Within rev-vdW-DF2, AlI3 adsorbed on Al/Rh-terminated RhAl(110) precovered with 5.9 Cl per nm² (1.01 nm² cell) (remark: this method missed its lab check on clean surfaces; an adsorbate has partly split; a ligand has nearly left the adsorbed molecule) is found to have an adsorption energy (negative if bound) of -2.01 eV.

Within PBE0-D3(BJ)/SMD//B3LYP-D4, the aqueous cleavage of the Ti-O bond of Ti(OH)3-OSi(OH)3 (a cluster model of a silicate of Ti) by H2O2 (keeping its O-O bond) (3 further explicit waters, etchant at 1 mol/L, a path on which the metal first binds the new group) (remark: this method missed its lab check; the metal has fewer neighbors than in many solids, so may react far more easily than its film; the metal may hold too few waters; ωB97M-V's barriers on metals are below measured ones; forms with a further bridge, which can be much lower, were left out) is found to have a Gibbs energy barrier at 25 °C (largest rise from the reactants or any minimum reached first) of 42.4 kJ/mol and a log10 of the Eyring rate per bond in s⁻¹ (25 °C, 1 mol/L of etchant) of 5.4.

Within transition-state theory with Eckart tunneling on PBE0-D3(BJ)//ωB97X-D3(BJ), the gas-phase ligand exchange Cu(hfac)(cod) + AlH3 → CuH(cod) + AlH2(hfac) (cod: 1,5-cyclooctadiene, hfac: hexafluoroacetylacetonate) (remark: not checked against measurements; in ωB97M-V at 300 °C it's limited by collisions, so only an upper bound; overstated, as the saddle lies below the reactants) is found to have a log10 of the rate constant in cm³ molecule⁻¹ s⁻¹ (100 °C, high-pressure limit) of -9.4, a log10 of the rate constant in cm³ molecule⁻¹ s⁻¹ (200 °C, high-pressure limit) of -9.3, a log10 of the rate constant in cm³ molecule⁻¹ s⁻¹ (300 °C, high-pressure limit) of -9.3 and a log10 of the rate constant in cm³ molecule⁻¹ s⁻¹ (400 °C, high-pressure limit) of -9.3.

Within GGA-PBEsol, the crystal surface cut parallel to the (11 9 1̄) plane of metallic rhodium (Rh) (Fm3̄m) (miscut from (110), without reconstruction) (remark: not checked against measurements) is found to have a work function of 4.70 eV.

the oxidative attack of H₂O₂ on the Ga–P bond of the Ga(OH)₂(H₂O)–PH₂ cluster model of GaP in water (microsolvated by 3 additional H2O, c(etchant) = 1 mol/L, oxidation in multiple steps) was studied in ωB97M-V/SMD//B3LYP-D4 (remark: this method missed its lab check; probably too high, as this functional overestimates saddles with a long O-O bond; the metal has fewer neighbors than in many solids, so may react far more easily than its film; the metal may hold too few waters; ωB97M-V's barriers on metals are below measured ones), where its Gibbs energy barrier at 25 °C (largest rise from the reactants or any minimum reached first) equals 101.6 kJ/mol and its log10 of the Eyring rate per bond in s⁻¹ (25 °C, 1 mol/L of etchant) equals -5.0.

Within PBE0-D3(BJ)//ωB97X-D3(BJ), the gas-phase ligand exchange SiBr4 + Al(N(CH3)2)3 → SiBr3N(CH3)2 + Al(N(CH3)2)2Br (remark: not checked against measurements) is found to have an activation enthalpy at 298 K (from separated reactants, singlet path) of 6.6 kJ/mol.

Within RPBE, isolated Mo(ads) at step B (triangular microfacet) of Ag(111) (remark: the adatom is metastable, as it's lower once it enters or rearranges the surface) is found to have an energy at the step's foot relative to the terrace of -0.557 eV.

Within LAK on r2SCAN geometries, an O atom (bonded to 2 Ga and 1 Zn; 3.72 Å from the defect) at an O vacancy holding two H (charge 0; as two H on metals; the missing O was bonded to 2 Ga and 1 Zn; nearest metals Ga at 1.7 Å, Ga at 1.9 Å, Zn at 2.0 Å, Zn at 3.0 Å and Ga at 3.1 Å) in amorphous Ga-Zn oxide (Ga:Zn = 2:1) (remark: such values missed their lab check; a learned potential made the glass) is found to have a quadrupole coupling C_Q of ¹⁷O of 5.38 MHz.

H_i near the interfaces of the ZrO₂/SiO₂/Si(001) stack (1.0 Å into the amorphous ZrO₂ from interface 3, the second SiO₂/ZrO₂ interface, bound to 1 oxygen atoms in charge +1, to 2 zirconium atoms in charge -1) was studied in r²SCAN (remark: one site in one model; not converged with the cell's size; its depth differs with its charge; the same calculation in HSE06 missed its lab check), where its transition level above valence band of Si (+1/-1) equals 0.14 eV.

Si-O bond breaking by H2O in the water-solvated Si(OH)₂F-OSiH₃ cluster model of SiO₂ (with 1 more explicit water, in pure H2O, adduct-forming associative path) was studied in LC-ωPBE-D3(BJ)/SMD//B3LYP-D4 (remark: this method missed its lab check; in ωB97M-V/SMD it lies below a neighboring minimum, so is no barrier from that side), where its Gibbs energy of the third transition state relative to the separated reactants (Si-O breaks, 25 °C) equals 52.7 kJ/mol.

the reaction SiH2I2* → SiHI2* + H* on Si-terminated tetragonal MoSi2(112) precovered with 2.4 (CH3)3CN per nm² (1.65 nm² cell) was studied in RPBE//rev-vdW-DF2 (remark: the barrier may be too low, as DFT didn't follow the whole path; the reactant is unbound in this method, so this means little), where its activation barrier from the adsorbed reactant equals 0.91 eV.

Within rev-vdW-DF2, an ordered monolayer of the thiol C12H23F3S (R-SH → RS* + ½ H2, R = 12,12,12-trifluorododecyl) on Ta(110) (clean surface) (4.35 molecules/nm², 1 per cell) is found to have a number of gauche bonds in the tails of 0 per cell, a mean number of bonds to the surface of 4 per molecule and a mean bond length from the molecule's S to the surface's Ta of 2.59 Å.